Simulation summary

When the (100) surface plane of SrCoO3 (strontium cobaltite) [C2/m] is calculated with RPBE, the adsorption energy of atomic chlorine at the GGA-RPBE level is 0.11 eV.
We ran RPBE on the inverse perovskite Ti3AlN(100) surface and found that its adsorption energy of atomic chlorine at the GGA-RPBE level is -2.081 eV.
When the ordered Zr0.25Ti0.75As(10-10) surface [P3m1] is calculated with RPBE, the adsorption energy of atomic chlorine at the GGA-RPBE level is -1.854 eV.
When the (110) surface of Pt2TiSi [Pnma] (slab: large) is calculated with RPBE, the adsorption energy of atomic chlorine at the GGA-RPBE level is -1.27 eV.